First-principles data

The reaction O-H* + HfCp(OMe)3 → O-Hf(C5H5)(OMe)2* + MeOH (HfCp(OMe)3 = (cyclopentadienyl)trimethoxohafnium) on amorphous SiO2 with 4.1 OH per nm² (1.45 nm² cell) was studied in r2SCAN+rVV10 (remark: one patch of a glass that a learned potential made; the slab has a lower form), where its interatomic distance across the newly formed Hf–O bond in the relaxed product equals 1.96 Å.
Within r2SCAN+rVV10, the reaction O-H* + HfCl4 → O-HfCl3* + HCl (first ligand exchange) on Si(111), with one OH on each top Si atom (1.15 nm² simulation cell) is found to have an interatomic distance of the newly created Hf-O bond in the reaction product of 1.96 Å.
The reaction O-H* + Hf(NMe2)4 → O-Hf(NMe2)3* + HNMe2 (Hf(NMe2)4 = tetrakis(dimethylamido)hafnium) on hydroxylated monoclinic ZrO2 (-111) surface with a bridging OH density of 4.5 nm⁻² (1.33 nm² periodic slab model) was studied in r2SCAN+rVV10, where its interatomic distance across the newly formed Hf–O bond in the relaxed product equals 2.18 Å.
Within r2SCAN+rVV10, the reaction HfCp(NMe2)3 → Hf(C5H5)(NMe2)2* + NMe2* (with further changes of bonds; HfCp(NMe2)3 = (cyclopentadienyl)tris(dimethylamido)hafnium) on Cu2O(100) with 5.6 bridging OH per 100 Å² (model for the native oxide on copper) (1.43 nm² periodic slab model) (remark: other bonds change too) is found to have an interatomic distance across the newly formed Hf–O bond in the relaxed product of 1.91 Å and an interatomic distance across the newly formed N–Cu bond in the relaxed product of 1.90 Å.
Within r2SCAN+rVV10, the reaction O-H* + HfCp(OMe)3 → O-Hf(OMe)3* + CpH (HfCp(OMe)3 = (cyclopentadienyl)trimethoxohafnium) on β-Si3N4(0001) with 6.0 OH and 6.0 NH per nm² (1.50 nm² cell) (remark: the slab has a lower form) is found to have an interatomic distance across the newly formed Hf–O bond in the relaxed product of 1.96 Å.
The reaction O-H* + Hf(NMe2)4 → O-Hf(NMe2)3* + HNMe2 (Hf(NMe2)4 = tetrakis(dimethylamido)hafnium) on wurtzite ZnO(0001) surface hydroxylated with 5.6 OH/nm² at bridging sites (1.08 nm² periodic slab model) was studied in r2SCAN+rVV10 (remark: the polar slab has an unscreened field), where its interatomic distance across the newly formed Hf–O bond in the relaxed product equals 1.88 Å.
Within r2SCAN+rVV10, the reaction O-H* + Hf(NMe2)4 → O-Hf(NMe2)3* + HNMe2 (with further changes of bonds; Hf(NMe2)4 = tetrakis(dimethylamido)hafnium) on O-terminated TiN(111) with 1 ML O on the sites of the next N layer and H on 1/3 of the O atoms (0.93 nm² periodic slab model) (remark: other bonds change too) is found to have an interatomic distance across the newly formed Hf–O bond in the relaxed product of 2.14 Å.
Within r2SCAN+rVV10, the reaction Hf(NEtMe)4 → Hf(NEtMe)3* + NEtMe* (dissociative adsorption) on bare monoclinic HfO2(-111) (1.31 nm² simulation cell) is found to have an interatomic distance of the newly created Hf-O bond in the reaction product of 2.00 Å and an interatomic distance of the newly created N-Hf bond in the reaction product of 2.12 Å.
Within r2SCAN+rVV10, the reaction O-H* + HfCp2Me2 → O-Hf(C5H5)2Me* + CH4 (HfCp2Me2 = bis(cyclopentadienyl)dimethylhafnium) on amorphous Al2O3 with 7.2 OH per nm² (1.11 nm² cell) (remark: one patch of a glass that a learned potential made; the slab has a lower form) is found to have an interatomic distance across the newly formed Hf–O bond in the relaxed product of 1.91 Å.
The reaction O-H* + Hf(OtBu)4 → O-Hf(OtBu)3* + tBuOH (Hf(OtBu)4 = tetrakis(tert-butoxo)hafnium) on a-TiO2 with a surface OH coverage of 4.1 per nm² (1.46 nm² periodic slab model) was studied in r2SCAN+rVV10 (remark: one patch of a glass that a learned potential made; the path is probably at a poor site), where its interatomic distance across the newly formed Hf–O bond in the relaxed product equals 2.23 Å.
The reaction O-H* + HfCpCl3 → O-Hf(C5H5)Cl2* + HCl (HfCpCl3 = trichloro(cyclopentadienyl)hafnium) on amorphous WO3 slab with a surface OH density of 4.1 per nm², modeling the native oxide on tungsten (1.46 nm² periodic slab model) was studied in r2SCAN+rVV10 (remark: one patch of a glass that a learned potential made), where its interatomic distance across the newly formed Hf–O bond in the relaxed product equals 2.01 Å.
Within r2SCAN+rVV10, the reaction O-H* + HfCl4 → O-HfCl3* + HCl (first ligand exchange) on GaAs(110), with one OH on each top Ga and one H on each top As (1.35 nm² cell) is found to have an interatomic distance of the newly created Hf-O bond in the reaction product of 1.89 Å.